formula, space group, case, method, remark, result
monoclinic HfO2, P21/c, Ba on Hf's site, DD-RSH-CAM, -, Ba–O nearest-neighbour bond length for charge +2 2.35 angstrom; off-center displacement of Ba (charge state +2) 0.69 angstrom; off-center displacement of Ba (charge state 0) 0.51 angstrom
clean Nb(110), -, "ordered monolayer of the thiol C12H26S (R-SH → RS* + ½ H2, R = dodecyl), areal density 4.34 nm⁻², 1-molecule supercell", BEEF-vdW on rev-vdW-DF2 geometries, not checked against measurements, reaction energy per molecule relative to the uncoated surface and gas-phase molecules (negative = favorable) -3.26 eV; surface work function prior to functionalisation 4.68 eV
[Sr(NH2OH)(OH)(H2O)6]+ (solvent: water), -, "dodecahedral, singlet, ligand bound by 1 amine N, protonated at O on N; ligand, in any protonation state: hydroxylamine", B3LYP-D4/C-PCM with no outer waters, -, Sr–N(amine) bond length 2.787 angstrom; Sr–O(hydroxide) bond distance 2.469 angstrom; shortest bond distance between strontium and an aqua ligand 2.624 angstrom; longest Sr–water bond distance 2.686 angstrom
splitting of surface-bound H2O2 into surface-bound OOH and H on the rhodium (111) surface already carrying 1.9 ethylcyclopentadienyl ligands per square nanometer, -, lateral cell area: 1.57 nm², rev-vdW-DF2, a reactant or product has no intact minimum, oxygen-hydrogen distance in the activated complex (bond being broken) 1.47 angstrom; magnitude of the imaginary frequency at the transition state in the rigid-slab approximation 632 cm-1; total net Bader charge of the adsorbed species in the TS geometry -0.36 e; ZPE(TS) − ZPE(reactant state) -0.19 eV
reaction Ru(cymene)(chd)* + O* → Ru(cymene)* + cyclo[CH(O)CH2CH2CHCHCH]* on Ru(10-15) precovered with 5.9 O per nm², -, "1.69 nm² cell, chd: 1,3-cyclohexadiene, cymene: p-cymene", rev-vdW-DF2, "this method missed its lab check on clean surfaces' barriers; the barrier may be far too high, as the path may not begin at the reactant's lowest pose; the layer rearranges into a higher form than its reference, and a lower one may exist; the search may have missed a lower arrangement of the layer; a lower path, on which other bonds change too, may exist; the clean surface was searched harder than the layer; an earlier saddle may be higher; the clean surface's cell may differ in width; the clean surface's value is doubtful", "transition-state energy relative to that on the clean surface, both referenced to the gas phase 3.83 eV"
a free-standing (100) film of 6 cation layers cut from antipolar orthorhombic (Pbca) Hf0.5Zr0.5O2, -, "indexed on a 10.0 × 5.2 × 5.1 Å cell, Hf and Zr in alternate planes, with 1 HCl taken up on each face per 27 Å² cell", r²SCAN+rVV10, not checked against measurements, "avg. M–OH bond length (surface OH, bound to 2 cations) 2.13 angstrom; avg. OH Bader charge (at the surface, bound to 2 cations) -0.67 e"
non-crystalline In-Zn oxide of metal composition In:Zn = 2:1, -, "In atom (with a share of the trapped electrons; neighbours O at 2.14, 2.21, 2.22 and 2.32 Å; nearest metal In at 2.97 Å; 3.24 Å from the defect) at interstitial H (charge -1; as a hydroxyl; nearest metals Zn at 2.5 Å, Zn at 2.6 Å, In at 2.7 Å, In at 2.8 Å and In at 2.9 Å)", LAK on r²SCAN geometries, "such values missed their lab check, which had only other elements; a learned potential made the glass; metals trap two of the electrons, and in HSE06 such forms are almost never as stable as charge +1; includes a lasting rearrangement of the glass", QCC C_Q for In-115 -212 MHz; asymmetry parameter η of the electric field gradient tensor 0.64
C on Ga's site with added H near the interface of Si3N4 on the polar faces of GaN, -, "5.7 Å from the Si3N4/Ga-face GaN(0001) interface (interface 1), on the GaN side", DFT (r2SCAN), one site in one model; the passivant doesn't stay bonded at the defect; not checked against measurements, passivation energy ΔE_pass w.r.t. molecular H2 at EF − E_VBM = Eg/2 in GaN (< 0 if exothermic) -0.75 eV
amorphous In-Ga oxide (In:Ga = 2:1), -, "O atom (bonded to 2 In and 1 Ga; to 2 In and 2 Ga without the defect; 3.25 Å from the defect) at interstitial H (charge +1; as a hydroxyl; nearest metals In at 2.6 Å, Ga at 2.6 Å, In at 2.7 Å, In at 2.8 Å and In at 3.5 Å)", DFT (r2SCAN), "not checked against measurements; a learned potential made the glass; without the cell's charged background, about 0.2 eV higher per unit of positive charge; with the core hole its sign may differ", initial-state O 1s core-level shift (CLS) from the mean O binding energy in the defect-free film 0.25 eV; initial-state O 1s core-level binding energy shift relative to the same atom in the defect-free structure 0.12 eV
elementary step SiHBr3* → SiHBr2* + Br* on the Si-terminated (210) surface of HfSi (cell with b < c < a), -, -, rev-vdW-DF2, not checked against measurements, "surface reaction energy ΔE, each adsorbate in its own cell -0.95 eV"
clean InN (10-10), -, "reaction N2H4(g) → NH2* + NH2* (dissociative adsorption; NH2 goes to the N atom and NH2 to the In atom) at two top atoms that face each other across a trough (bare In and bare N), lateral cell area of 1.61 nm²", rev-vdW-DF2//r²SCAN+rVV10, not checked against measurements, "adsorption energy prior to reaction, negative for binding -1.74 eV; energy of reaction, from isolated reactants to product -1.82 eV"
gaseous IrCp(PF3), -, name: (cyclopentadienyl)(trifluorophosphine)iridium, G0W0@ωB97X-D3(BJ)//ωB97X-D3(BJ), not checked against measurements; a ground state's spin is unsure, "vertical ionization energy from occupied level 25 (counted from the HOMO, degenerate levels as one) 18.9 eV; vertical ionization energy from occupied level 26 (counted from the HOMO, degenerate levels as one) 22.1 eV; vertical ionization energy from occupied level 27 (counted from the HOMO, degenerate levels as one) 23.2 eV; vertical ionization energy from occupied level 28 (counted from the HOMO, degenerate levels as one) 27.7 eV; vertical ionization energy from occupied level 29 (counted from the HOMO, degenerate levels as one) 37.7 eV; vertical ionization energy from occupied level 30 (counted from the HOMO, degenerate levels as one) 39.2 eV"
bare rutile GeO2(110), -, "ordered monolayer of the sulfonic acid C6H6O3S (R-SO3H → RSO3* + H*, R = phenyl, H* on a surface anion), areal density 3.74 nm⁻², 2-molecule supercell", rev-vdW-DF2, this kind of calculation missed its lab check; sensitive to the slab's thickness; such tilts were far too large, mean tilt angle θ of the tails relative to the surface normal 34.5 °
gallium(III) arsenide, -, "S_As–Ga_As, q = 0, point group Cs", HSE06 at r²SCAN's lattice, -, "average S–Ga bond length (4 bonds of the defect S, 64-site supercell, single k-point) 2.479 angstrom"
reaction Mo(C6H6)* → Mo(cyclo[CCHCHCHCHCH])* + H* on Mo/Si-terminated tetragonal MoSi2(110), -, -, r²SCAN+rVV10//rev-vdW-DF2, this method puts whole depositions too far uphill, "surface reaction energy ΔE, each adsorbate in its own cell 0.57 eV"
"Si(110), with one H on each top Si atom", -, "etch step H2O2(g) → H2O (near the surface, with no covalent bond to it) + O (on the site's own Si and its neighbour H), with the surface's Si-H (the named bond) parted (the first reaction of H2O2 near the Si-H end group's bond of (*Si)(*SiH)2SiH), 1.25 nm² cell", r²SCAN+rVV10, -, scissile O–O bond length in the transition-state geometry 1.82 angstrom; lower limit for the imaginary reaction-coordinate frequency of the activated complex 518 cm-1
amorphous Ga-Zn oxide (Ga:Zn = 5:1), -, "Zn atom (bonded to 5 O; 3.69 Å from the defect) at interstitial H (charge -1; as H on metal; nearest metals Zn at 1.6 Å, Ga at 1.7 Å, Ga at 3.0 Å, Ga at 3.1 Å and Ga at 3.6 Å)", LAK on r²SCAN geometries, such values missed their lab check; a learned potential made the glass; usually not the lowest form at this charge, nuclear quadrupole coupling constant C_Q of ⁶⁷Zn 18.4 MHz
layer of C adatoms on the Al-terminated (10-11) surface of Ni2Al3, -, lateral cell area: 1.21 nm², r²SCAN+rVV10//rev-vdW-DF2, not checked against measurements; the surface itself rearranges, "ΔEf per adsorbate at 9.9 nm^-2 vs. CH4(g) and H2(g), mean 2.09 eV; ΔEf per adsorbate at 12.4 nm^-2 vs. CH4(g) and H2(g), mean 2.39 eV"
amorphous In-Ga-Zn-O (In:Ga:Zn = 1:3:6), -, "O atom (bonded to 1 In, 1 Ga and 2 Zn; to 1 In, 2 Ga and 1 Zn without the defect; 1.65 Å from the defect) at an O vacancy (charge +2; the missing O was bonded to 1 Ga and 3 Zn; nearest metals Zn at 2.0 Å, Zn at 2.0 Å, Ga at 2.2 Å, Zn at 2.8 Å and Ga at 3.0 Å)", DFT (r2SCAN), "not checked against measurements; a learned potential made the glass; includes a lasting rearrangement of the glass; without the cell's charged background, about 0.2 eV higher per unit of positive charge; with the core hole its sign may differ", initial-state O 1s core-level shift (CLS) from the mean O binding energy in the defect-free film 0.11 eV; initial-state O 1s core-level binding energy shift relative to the same atom in the defect-free structure 0.12 eV
cubic gallium antimonide, F-43m, "Fe_Ga at the Ga core of the 30° Shockley partial dislocation, Burgers vector 1/6⟨112⟩, line along ⟨110⟩, glide plane (111), core structure: glide set, with its core atoms paired along the line, one defect per 17.3 Å of line", DFT (r2SCAN), -, "shortest interatomic distance from Fe in the bulk crystal (charge state -1) 2.61 angstrom; Löwdin charge of Fe in the bulk, charge state -1 0.85 e; Hirshfeld-projected atomic moment of iron in the bulk for defect charge -1 3.32 μB"
4H-silicon carbide, P63mc, "Cl_C–B_C, 4H polytype, charge state -2, first C site: 4 Si neighbours at 1.88–1.90 Å, second C site: 4 Si neighbours at 1.89 Å", DFT (r2SCAN), such values missed their lab check; the frozen core may make Si's shifts 10 to 20% too large, initial-state ΔBE(Si 2p) vs. defect-free crystal (single atom at r = 4.0 Å from defect center) -1.23 eV; initial-state ΔBE(Si 2p) vs. defect-free crystal (single atom at r = 4.5 Å from defect center) -0.54 eV
amorphous In-Ga-Zn oxide (In:Ga:Zn = 2:1:2), -, "O atom (bonded to 3 In; 1.64 Å from the defect) at interstitial H (charge -1; as a hydroxyl; nearest metals Zn at 2.4 Å, Zn at 2.5 Å, In at 2.7 Å, In at 2.9 Å and In at 3.0 Å)", DFT (r2SCAN), "not checked against measurements; a learned potential made the glass; it may ionize in a larger cell; metals trap two of the electrons, and in HSE06 such forms are almost never as stable as charge +1; includes a lasting rearrangement of the glass; without the cell's charged background, about 0.2 eV higher per unit of positive charge; with the core hole its sign may differ", initial-state O 1s core-level shift (CLS) from the mean O binding energy in the defect-free film -0.42 eV; initial-state O 1s core-level binding energy shift relative to the same atom in the defect-free structure -0.04 eV
Ta diffusion along the coincidence interface of Rh(111) with Si-terminated 3C-SiC(111), -, "matched at 4:3 surface cells, rotated by 30°, SiC strained by 0.7% and 0.7%", DFT (PBEsol), the same calculation in r2SCAN missed its lab check; an idealized interface, E_seg relative to the most stable bulk Rh site (negative = bound) -0.12 eV
chromium at the coincidence-lattice interface of rhodium (111) with the oxygen-terminated (0001) face of α-quartz SiO2, -, "solute coverage 1 atom per 0.81 nm², 13:4 coincidence cell, 13.9° rotation, SiO2 strained -1.5% and -1.5%", RPBE, "the same calculation in r2SCAN missed its lab check; an idealized interface, with no sites tried inside the SiO2; the fracture surfaces are metastable; the bare oxygen-rich face may have a lower form", "Δ(2γ_int) per solute atom in the Rice-Wang model, solute on the Rh fracture surface (negative = embrittling) 1.92 eV"